Formula & Symmetry & System & Functional & Theoretical Eg [eV] \\
\hline
HfZrTiO6 & P3m1 & - & GGA-PBE & 1.86 \\
ordered Sn₀.₁Si₀.₄Ge₀.₅ & I4̄ & uniaxially strained by -1% along [001] & HSE06@PBE & 0.94 \\